Computed values

compound, symmetry, case, method, remark, density of states within about 0.4 eV of the Fermi energy [states/eV per atom]
hexagonal Zr₂PtPdAl₂, "P-6m2, #187", "point defect Cu_{Pd}, 1 out of 6", HSE06, "doubtful: the cells may differ in a second way, such as a distortion that only some of them made, so their differences needn't come from the stated change", 0.573
hexagonal Au₂Sb, "P6₃/mmc, #194", "point defect Sn_{Sb}, 1 out of 8", PBEsol+D3(BJ), -, 0.380